Calculated properties

At the r²SCAN level, the ordered Mg₀.₈Zn₀.₂Se (301) surface [P2₁] shows a surface energy σ of 0.48 J/m2.
According to r²SCAN, ordered Ba₀.₇₅Sr₀.₂₅MgF₄ [Cm] has a magnetization M of 0.00 μ_B/atom.
At the r2SCAN+rVV10 level, Sr5Sb2O2 [Ima2] shows an energy of the next band above the CBM at the same k-point, relative to the CBM of 0.02 eV, a minimum VB1–VB2 splitting over states near the VBM of 0.02 eV, an effective hole mass mh* along the direction of smallest mass of 0.36 m_e, a mh* along the heaviest direction of 3.09 m_e, a splitting between the spin-up and spin-down valence band maxima of 0.00 eV and an energy separation to the next band at the valence band maximum of 0.02 eV.
At the r2SCAN+rVV10, for the best-conducting or the mean polarisation level, PdGe₂ (palladium germanide) [Pnnm] (wavelength: 380, thickness: 10) (remark: above a zero of ε1 at 1.82 eV that is too damped to count) shows a lowest plasmon energy (best-conducting or mean polarization) of 16.76 eV.
According to GGA-PBEsol, the (107) surface of Ca3Ni4Si4 [Immm] (no spin) has a surface energy σ of 1.22 J/m2.
At the r²SCAN level, PdAg₃ intermetallic [I4/mmm] shows a theoretical bandgap of 0.00 eV.
According to r²SCAN, the (310) facet of Zr₄CuAl intermetallic [I422] has a surface energy σ of 1.90 J/m2.
At the r²SCAN level, InSnTe (indium tin telluride) [R3̄m] shows a D_calc of 5.39 g/cc, an E_compound − E_competing phases of 14 meV per atom and an E_coh of 2.95 eV atom⁻¹.
According to phonons at Γ and the response to a field (r2SCAN), ordered Cu₂Cd₀.₅Zn₀.₅SnS₄ [P4̄2m] has a low-frequency dielectric constant used as input to AMSET of 12.5 and an effective polar phonon energy of 33 meV.
According to HSE, Lu2MgTe4 [Fd-3m] has a theoretical bandgap of 1.39 eV.
At the r²SCAN level, the (110) surface of YZr2N3 [I4/mmm] shows a vacuum work function of 1.80 eV.
According to r²SCAN, the (012̄) facet of Y₄Zr₃O₁₂ (yttrium zirconium oxide) [P1] has a surface energy σ of 1.06 J/m2.
According to r²SCAN, Fe₅IrSi₂ (iron iridium silicide) [P4̄m2] has an average volume per atom of 11.7 Å³ per atom.
At the r²SCAN level, Sr₃Ag₁₁ intermetallic [Immm] shows a rigidity modulus of 20 GPa and a tensile modulus of 54 GPa.
According to Boltzmann equation in the hybrid HSE06+D3, Ge₃Te₄ [R3̄m] (remark: relaxed again to a c axis 7% shorter than its try's) has a proportion of lattice thermal conductivity due to interband phonon tunnelling at 300 K (Boltzmann transport, HSE06) of 6.78 % and a HSE06-BTE average phonon linewidth normalized by frequency at 300 K of 1.84 %.
At the Boltzmann equation in r2SCAN+D4 level, hexagonal GeSb₄Te₇ [P3̄m1] shows an average frequency-normalised phonon broadening at 300 K from r2SCAN including dispersion interactions of 8.0 %.
At the OFR2 level, YbHg₂ intermetallic [P6/mmm] shows a magnetization M of 0.00 μ_B/atom.
At the r2SCAN's bands fitted to HSE06's (with spin-orbit coupling) level, Ba₃ZnO₄ (barium zinc oxide) [R3̄c] shows an Eg used (HSE06+SOC) of 3.45 eV.
According to DD-RSH-CAM, C₂O₆RbSm [C2/c] (remark: 4f levels left out) has a theoretical minimum direct energy gap less the fundamental gap with the dielectric-dependent range-separated hybrid DD-RSH-CAM of 0.00 eV.
According to r2SCAN+rVV10, CuHgSeCl [Pbam] has a magnetization M of 0.00 μ_B/atom.
According to optB86b-vdW, merenskyite (PdTe₂) has a magnetization M of 0.00 μ_B/atom.
According to r²SCAN, AlSbTeZn [Pca2₁] has an average volume per atom of 29.0 Å³ per atom.
At the r2SCAN+rVV10 level, the (010) surface of SiNCl [Pca21] shows a surface energy σ of 0.11 J/m2.
According to Boltzmann equation in r2SCAN+rVV10, Bi₃Se₂Te [P3̄m1] (remark: without scattering by electrons; metallic, and in good metals electrons carry most of the heat; the lattice part leaves out scattering by electrons, so may be too high) has a ratio of maximum to minimum directional lattice thermal conductivity at 300 K from the Boltzmann transport equation with the r2SCAN functional of 4.82, a lattice thermal conductivity along the least conductive direction at 300 K (dispersion-corrected r2SCAN) of 0.381 W/m-K and a mean κ_lat at T = 300 K obtained by solving the phonon Boltzmann equation with r2SCAN force constants of 1.35 W/m-K.
At the r2SCAN+rVV10 level, orthorhombic CaHfO₃ [Pnma] shows a D_calc of 7.03 g/cc, an E_compound − E_competing phases of -38 meV per atom and an E_coh of 7.20 eV atom⁻¹.
According to r²SCAN, the ordered W₀.₂₅Mo₀.₇₅ (111) surface [Fm3̄m] has a surface energy σ of 3.33 J/m2.
At the anisotropic Eliashberg theory in r2SCAN level, NaBa₂O (sodium barium oxide) [Cmme] shows an anisotropic Migdal–Eliashberg critical temperature Tc (r²SCAN, SOC-corrected where applicable) of 0.0 K.
According to r2SCAN+rVV10, La₂O (lanthanum oxide) [P4/mmm] has a bulk modulus B of 77 GPa.
According to r2SCAN+rVV10, RbSnP (rubidium tin phosphide) [P6₃mc] has a bulk modulus B of 33 GPa.
At the r²SCAN level, Y₂PtGe (yttrium platinum germanide) [Amm2] shows a bulk modulus B of 98 GPa.
At the Boltzmann equation in the hybrid HSE06 level, β-N₄Si₃ shows a proportion of lattice thermal conductivity due to interband phonon tunnelling at 300 K (Boltzmann transport, HSE06) of 0.10 %, a highest-to-lowest directional ratio of lattice thermal conductivity κl at 300 K obtained by solving the BTE with HSE06 of 2.36, a lattice thermal conductivity along the least conductive direction at 300 K (BTE, HSE06) of 137.84 W/m-K, a HSE06-BTE average phonon linewidth normalized by frequency at 300 K of 0.17 % and a HSE06 lattice thermal conductivity κ_lat at 300 K, averaged over x, y and z of 200.27 W/m-K. Measurements on it find a thermal conductivity of 29 W/(m K) (ceramic, hot-pressed sintered body).
At the r²SCAN level, La2Al2Ge3 [C2/m] shows a bulk modulus B of 71 GPa.